According to r2SCAN meta-GGA, C in an interstitial position (C_i) in Ag (space group Fm-3m, No. 225) (most stable site, C next to 6 Ag) has a nearest C–Ag separation of 2.18 Å and a distance from C to the nearest ideal Ag lattice site of 2.05 Å.